DFT results

crystal; symmetry; case; theory; lowest ω_opt(Γ) (< 0 if imaginary) [cm^-1]
orthorhombic IrRu5MoW; Amm2; -; PET-OMat-S (machine-learned potential); 98.90
rhombohedral AlZnScO4; R3m; under biaxial strain of -3% in the (0001) plane; rigid-ion Morse (force field); 119.8
L12-ordered AuFe3; -; -; EAM (force field); 124.9
trigonal CV2; P-3m1; under biaxial strain of +0.75% in the (0001) plane; MACE-MPA-0 (machine-learned potential); 192.4
Ni4AgCuSn2; R3m; -; PET-OMat-S (machine-learned potential); 39.19
HfZrN2; P4/mmm; +2% biaxial strain in the (001) plane; SevenNet-l3i5 (machine-learned potential); 132.9
rhombohedral La2CH; R-3m; -; SevenNet-l3i5 (machine-learned potential); 82.43
C40 MoSi2; -; +3% equibiaxial strain in (0001), other strain components zero; PBE; 184.3
orthorhombic Ni3Pd; Pmmm; -; PBE; 117.5
orthorhombic HgCd2S3; Imm2; -; MACE-MPA-0+D3(BJ) (machine-learned potential); 29.22
cubic AlCuPt; F-43m; -; EAM (force field); 181.9
trigonal InScSe3; P3m1; -; PBE+D3(BJ); 17.29